First-principles data

fourth transition state in the aqueous cleavage of the Ge-O bond of GeF3-OSi(OH)3 (a cluster model of a silicate of Ge) by H3PO4, 3 further explicit waters, etchant at 1 mol/L, associative path; at this point: H transfer
functional: ωB97M-V/SMD//B3LYP-D4
WBI of the Ge–O bond to the leaving group: 0.43
intrinsic atomic orbital partial charge on the central germanium atom: 1.84 e
IAO charge on the leaving O: -0.89 e